* orthorhombic BiB3O6: r2SCAN meta-GGA single-particle level of the hole polaron measured from the VBM 2.11 eV, EST (hole) 0.57 eV, O-site self-trapped hole (STH) level above the valence band edge 2.11 eV